Computed values

polar orthorhombic (Pca21) HfO2 with Mn on 3.12% of the cation sites and compensating vacancies on 1.56% of the O sites, stress-free, one quasi-random Hf31MnO63 cell, uniform polarization reversal through the tetragonal structure; r²SCAN+rVV10; mean anion–cation relative displacement 0.543 Å; path-averaged effective charge of an anion -1.95 e